Simulation summary

- alpha-Al2O3 in R-3c, C on Al's site next to C on Al's site, in its lowest form at each charge: r2SCAN (remark: the supercell may bias an open shell's anisotropy; not checked against measurements) strain derivative of the defect formation energy, dE_f/dε, for biaxial tension in the (001) plane, q = +4, E_F at the VBM 346 meV/%, minimum ∂E_form/∂ε over orientations, uniaxial tension along [100] with lateral relaxation, charge state +4, Fermi level at E_v 100 meV/%, upper limit over orientations of the formation energy vs. tensile strain slope, uniaxial stress along [100], charge +4, Fermi energy at the valence band edge 144 meV/%
- monoclinic HfO2 in P21/c, interstitial N, in its lowest form at each charge: HSE06 (remark: the supercell may bias an open shell's anisotropy; not checked against measurements) strain derivative of the defect formation energy, dE_f/dε, for biaxial tension in the (001) plane, q = +2, E_F at the VBM -103 meV/%, strain derivative of the defect formation energy under uniaxial tension along [100], charge state +2, Fermi level at the VBM 7 meV/%
- InGaZnO4 in P2/m, Hf on In's site next to Li on Zn's site, with its cations ordered, in its lowest form at each charge: HSEsol (remark: the pair may not be bound; the supercell may bias an open shell's anisotropy; not checked against measurements) strain derivative of the defect formation energy, dE_f/dε, for biaxial tension in the (001) plane, q = +2, E_F at the VBM 112 meV/%, strain derivative of the defect formation energy under uniaxial tension along [100], charge state +2, Fermi level at the VBM -1 meV/%
- β-Si3N4 in P63/m, no. 176, titanium interstitial, in its lowest form at each charge: r2SCAN (remark: the supercell may bias an open shell's anisotropy; not checked against measurements) strain derivative of the defect formation energy, dE_f/dε, for biaxial tension in the (001) plane, q = +2, E_F at the VBM -108 meV/%, strain derivative of the defect formation energy under uniaxial tension along [100], charge state +2, Fermi level at the VBM -31 meV/%